Crystal & Space group & System & Method & Lowest optical phonon at the zone centre (negative if imaginary) [cm⁻¹] \\
\hline
tetragonal AlCu$_{2}$BS$_{4}$ & I$\bar{4}$ & +1.6% biaxial strain parallel to (001), zero out-of-plane strain & DFT-HSE06 & 82.05 \\
orthorhombic GaCo$_{5}$ & Cmmm & - & MACE-MPA-0 (machine-learned potential) & 125.4 \\